formula  case  functional  remark  result
a-Al2O3 slab with 7.2 surface OH per nm²  benzenethiol adsorbed, in-plane cell area 1.11 nm²  transition-state theory on ωB97M-V//r2SCAN+rVV10  not checked against measurements; one patch of a glass that a learned potential made; the slab has a lower form  molecular desorption activation energy from the local Arrhenius slope at 250 °C 1.01 eV; log10(k_des/s⁻¹) for molecular desorption at 150 °C 5.4; log10(k_des/s⁻¹) for molecular desorption at 250 °C 7.8; log10(k_des/s⁻¹) for molecular desorption at 350 °C 9.3; log10(k_des/s⁻¹) for molecular desorption at 450 °C 10.4
amorphous SiO2 with 4.1 OH per nm²  (1-ethyl-1,4-cyclohexadiene)(ethylbenzene)ruthenium adsorbed on a full inhibitor layer of butylphosphonic acid (bound by BuPO3H2 + OH* → PC4H10O3* + H2O; 3.4 per nm²), 1.45 nm² cell  transition-state theory on r2SCAN+rVV10  not checked against measurements; one patch of a glass that a learned potential made; the slab has a lower form; with estimated vibrations  molecular desorption activation energy from the local Arrhenius slope at 250 °C 0.72 eV; base-10 logarithm of the Arrhenius A factor for non-dissociative desorption in s⁻¹ at 250 °C 19.1; log10(k_des/s⁻¹) for molecular desorption at 150 °C 10.4; log10(k_des/s⁻¹) for molecular desorption at 250 °C 12.1
clean W(110)  methoxo(methyl)bis(methylcyclopentadienyl)hafnium adsorbed on a full inhibitor layer of (dimethylamino)trimethylsilane (bound by SiMe3(NMe2) → SiC5H14N* + ½ H2; 2.0 per nm²), less one molecule per cell,, in-plane cell area 1.48 nm²  transition-state theory on r2SCAN+rVV10  not checked against measurements; with estimated vibrations  molecular desorption activation energy from the local Arrhenius slope at 250 °C 2.13 eV; base-10 logarithm of the Arrhenius A factor for non-dissociative desorption in s⁻¹ at 250 °C 22.1; log10(k_des/s⁻¹) for molecular desorption at 150 °C -3.3; log10(k_des/s⁻¹) for molecular desorption at 250 °C 1.6; log10(k_des/s⁻¹) for molecular desorption at 350 °C 4.9
amorphous Si3N4 with 4.3 NH2 and 4.3 NH per nm²  hexafluoroacetylacetone (enol) adsorbed, 1.16 nm² cell  transition-state theory on r2SCAN+rVV10  not checked against measurements; one patch of a glass that a learned potential made; the slab has a lower form  molecular desorption activation energy from the local Arrhenius slope at 250 °C 0.76 eV; base-10 logarithm of the Arrhenius A factor for non-dissociative desorption in s⁻¹ at 250 °C 18.1; log10(k_des/s⁻¹) for molecular desorption at 150 °C 9.0; log10(k_des/s⁻¹) for molecular desorption at 250 °C 10.8; log10(k_des/s⁻¹) for molecular desorption at 350 °C 11.9; log10(k_des/s⁻¹) for molecular desorption at 450 °C 12.7
clean Ru(0001)  bis(ethylcyclopentadienyl)ruthenium adsorbed on a full inhibitor layer of benzaldehyde (bound by benzaldehyde → C7H5O* + ½ H2; 2.5 per nm²), less one molecule per cell,, in-plane cell area 1.57 nm²  transition-state theory on optB88-vdW//r2SCAN+rVV10  not checked against measurements; with estimated vibrations  molecular desorption activation energy from the local Arrhenius slope at 250 °C 1.23 eV; log10(k_des/s⁻¹) for molecular desorption at 150 °C 3.6; log10(k_des/s⁻¹) for molecular desorption at 250 °C 6.4; log10(k_des/s⁻¹) for molecular desorption at 350 °C 8.3
a-HfO2 slab with 6.7 surface OH per nm²  butyl(dimethylamino)dimethylsilane adsorbed, in-plane cell area 1.19 nm²  transition-state theory on ωB97M-V//r2SCAN+rVV10  not checked against measurements; crowded by its periodic images; one patch of a glass that a learned potential made  molecular desorption activation energy from the local Arrhenius slope at 250 °C 1.47 eV; log10(k_des/s⁻¹) for molecular desorption at 150 °C 2.8; log10(k_des/s⁻¹) for molecular desorption at 250 °C 6.2; log10(k_des/s⁻¹) for molecular desorption at 350 °C 8.4; log10(k_des/s⁻¹) for molecular desorption at 450 °C 10.1
clean Mo(110)  Mo(CO)6 adsorbed on a full inhibitor layer of benzotriazole (bound by benzotriazole → C6H5N3*; 2.0 per nm²), in-plane cell area 1.54 nm²  transition-state theory on rev-vdW-DF2//r2SCAN+rVV10  not checked against measurements; with estimated vibrations  molecular desorption activation energy from the local Arrhenius slope at 250 °C 0.39 eV; log10(k_des/s⁻¹) for molecular desorption at 150 °C 11.7; log10(k_des/s⁻¹) for molecular desorption at 250 °C 12.7